Calculated properties

r2SCAN meta-GGA gives CaK<sub>2</sub>As<sub>2</sub>O<sub>7</sub> in P2<sub>1</sub>/c a d<sub>NN</sub>(As–O) of 1.66 angstrom, a d<sub>NN</sub>(Ca–O) of 2.32 angstrom and a d<sub>NN</sub>(K–O) of 2.75 angstrom.

r2SCAN meta-GGA gives Ba4CdRe2O12 in R3m a d<sub>NN</sub>(Re–O) of 1.81 angstrom, a d<sub>NN</sub>(Cd–O) of 2.17 angstrom and a d<sub>NN</sub>(Ba–O) of 2.72 angstrom.

r2SCAN meta-GGA predicts that Y<sub>6</sub>Si<sub>2</sub>PSe<sub>3</sub> in C2/m has a d<sub>NN</sub>(Y–Si) of 2.81 angstrom, a d<sub>NN</sub>(Y–P) of 2.83 angstrom and a d<sub>NN</sub>(Y–Se) of 2.96 angstrom.

r2SCAN meta-GGA gives Ba2ThP2N6 in R-3m a d<sub>NN</sub>(P–N) of 1.58 angstrom, a d<sub>NN</sub>(Th–N) of 2.40 angstrom and a d<sub>NN</sub>(Ba–N) of 3.02 angstrom.

r2SCAN meta-GGA gives Ru<sub>3</sub>Ba<sub>5</sub>O<sub>12</sub> in Pnma a d<sub>NN</sub>(Ru–O) of 1.87 angstrom and a d<sub>NN</sub>(Ba–O) of 2.55 angstrom.

r²SCAN+rVV10 gives OsOCl<sub>4</sub> in P2<sub>1</sub>/c a d<sub>NN</sub>(Os–O) of 1.65 angstrom and a d<sub>NN</sub>(Os–Cl) of 2.25 angstrom.

r2SCAN meta-GGA gives Sr2NiCu3Ge4 in P-4m2 a d<sub>NN</sub>(Cu–Ge) of 2.43 angstrom, a d<sub>NN</sub>(Ni–Ge) of 2.43 angstrom and a d<sub>NN</sub>(Sr–Cu) of 3.24 angstrom.

r²SCAN+rVV10 gives CoRbOSe in P2<sub>1</sub> a d<sub>NN</sub>(Co–O) of 1.91 angstrom, a d<sub>NN</sub>(Co–Se) of 2.43 angstrom, a nearest-neighbour Se–Se distance of 2.53 angstrom, a d<sub>NN</sub>(Rb–O) of 2.76 angstrom and a d<sub>NN</sub>(Rb–Se) of 3.38 angstrom.

r2SCAN meta-GGA gives YLa<sub>3</sub>Ge<sub>2</sub> in Immm a d<sub>NN</sub>(Y–Ge) of 3.13 angstrom and a d<sub>NN</sub>(La–Ge) of 3.17 angstrom.

r²SCAN+rVV10 predicts that Rb4LaNd3Se8 in R-3m has a d<sub>NN</sub>(Nd–Se) of 2.98 angstrom, a d<sub>NN</sub>(La–Se) of 3.01 angstrom and a d<sub>NN</sub>(Rb–Se) of 3.42 angstrom.

r2SCAN meta-GGA gives IrCeSi<sub>2</sub> in Cmcm a d<sub>NN</sub>(Ir–Si) of 2.36 angstrom and a d<sub>NN</sub>(Ce–Si) of 3.19 angstrom.

r²SCAN+rVV10 predicts that Bi<sub>2</sub>ScNaRb<sub>2</sub> in Ibam has a d<sub>NN</sub>(Sc–Bi) of 2.94 angstrom, a d<sub>NN</sub>(Na–Bi) of 3.23 angstrom and a d<sub>NN</sub>(Rb–Bi) of 3.79 angstrom.

r2SCAN meta-GGA predicts that ZrVRu2 in Fm-3m has a d<sub>NN</sub>(V–Ru) of 2.72 angstrom and a d<sub>NN</sub>(Zr–Ru) of 2.72 angstrom.

r2SCAN meta-GGA predicts that CaAs<sub>2</sub>F<sub>12</sub> in I-42d has a d<sub>NN</sub>(As–F) of 1.69 angstrom and a d<sub>NN</sub>(Ca–F) of 2.30 angstrom.

r²SCAN+rVV10 predicts that PuBeCsS<sub>3</sub> in P2<sub>1</sub>/m has a d<sub>NN</sub>(Be–S) of 2.05 angstrom, a d<sub>NN</sub>(Pu–S) of 2.76 angstrom and a d<sub>NN</sub>(Cs–S) of 3.49 angstrom.

r2SCAN meta-GGA gives Ca3Ni7Pt2 in R-3m a nearest-neighbour Ni–Ni distance of 2.49 angstrom, a d<sub>NN</sub>(Ni–Pt) of 2.52 angstrom, a d<sub>NN</sub>(Ca–Ni) of 2.88 angstrom and a d<sub>NN</sub>(Ca–Pt) of 2.91 angstrom.

r2SCAN meta-GGA gives Ni<sub>3</sub>La<sub>3</sub>Ge<sub>2</sub> in Cmcm a d<sub>NN</sub>(Ni–Ge) of 2.37 angstrom, a nearest-neighbour Ni–Ni distance of 2.43 angstrom and a d<sub>NN</sub>(La–Ni) of 2.96 angstrom.

r2SCAN meta-GGA predicts that SnPmSbO<sub>6</sub> in P-31c has a d<sub>NN</sub>(Sb–O) of 1.99 angstrom, a d<sub>NN</sub>(Sn–O) of 2.07 angstrom and a d<sub>NN</sub>(Pm–O) of 2.39 angstrom.

r2SCAN meta-GGA gives CaHfAs<sub>2</sub>O<sub>8</sub> in C2/m a d<sub>NN</sub>(As–O) of 1.64 angstrom, a d<sub>NN</sub>(Hf–O) of 2.03 angstrom and a d<sub>NN</sub>(Ca–O) of 2.32 angstrom.

r2SCAN meta-GGA predicts that Ba2SrZn2 in Cmmm has a nearest-neighbour Zn–Zn distance of 2.58 angstrom, a d<sub>NN</sub>(Ba–Zn) of 3.49 angstrom and a nearest-neighbour Sr–Sr distance of 4.43 angstrom.

r2SCAN meta-GGA predicts that GaRh<sub>2</sub>Sc<sub>4</sub> in R-3m has a d<sub>NN</sub>(Sc–Rh) of 2.73 angstrom and a d<sub>NN</sub>(Sc–Ga) of 2.86 angstrom.

r²SCAN+U predicts that WBaF<sub>6</sub> in C2/m has a d<sub>NN</sub>(W–F) of 1.94 angstrom and a d<sub>NN</sub>(Ba–F) of 2.74 angstrom.

r2SCAN meta-GGA predicts that Ni2In-type CaH<sub>2</sub> in P6<sub>3</sub>/mmc has a d<sub>NN</sub>(Ca–H) of 2.19 angstrom.

r2SCAN meta-GGA gives Au<sub>2</sub>PbS<sub>4</sub> in I4<sub>1</sub>/a a d<sub>NN</sub>(Au–S) of 2.36 angstrom and a d<sub>NN</sub>(Pb–S) of 3.05 angstrom.

r2SCAN meta-GGA gives YAg6Al6 in Immm a d<sub>NN</sub>(Ag–Al) of 2.65 angstrom, a nearest-neighbour Al–Al distance of 2.68 angstrom, a nearest-neighbour Ag–Ag distance of 2.73 angstrom and a d<sub>NN</sub>(Y–Al) of 3.17 angstrom.

r2SCAN meta-GGA gives VTe4O12 in P1 a d<sub>NN</sub>(V–O) of 1.82 angstrom and a d<sub>NN</sub>(Te–O) of 1.88 angstrom.

r2SCAN meta-GGA gives Ni<sub>7</sub>Si<sub>8</sub> in P2/m a d<sub>NN</sub>(Ni–Si) of 2.28 angstrom and a nearest-neighbour Ni–Ni distance of 2.35 angstrom.

r2SCAN meta-GGA predicts that RhMgSc<sub>4</sub> in F-43m has a d<sub>NN</sub>(Sc–Rh) of 2.64 angstrom, a nearest-neighbour Mg–Mg distance of 2.96 angstrom and a d<sub>NN</sub>(Sc–Mg) of 3.08 angstrom.

r2SCAN meta-GGA predicts that Sn<sub>4</sub>InPd<sub>15</sub> in P4/mmm has a d<sub>NN</sub>(Pd–Sn) of 2.80 angstrom, a nearest-neighbour Pd–Pd distance of 2.82 angstrom and a d<sub>NN</sub>(Pd–In) of 2.83 angstrom.

r2SCAN meta-GGA predicts that GaAg<sub>3</sub>La in Cmcm has a d<sub>NN</sub>(Ag–Ga) of 2.58 angstrom and a d<sub>NN</sub>(La–Ag) of 3.23 angstrom.

r²SCAN+rVV10 predicts that La<sub>6</sub>SbS<sub>4</sub> in Cmcm has a d<sub>NN</sub>(La–S) of 2.86 angstrom and a d<sub>NN</sub>(La–Sb) of 3.21 angstrom.

r²SCAN+rVV10 gives VRbCsSe<sub>3</sub> in C2/m a d<sub>NN</sub>(V–Se) of 2.27 angstrom, a d<sub>NN</sub>(Rb–Se) of 3.42 angstrom and a d<sub>NN</sub>(Cs–Se) of 3.58 angstrom.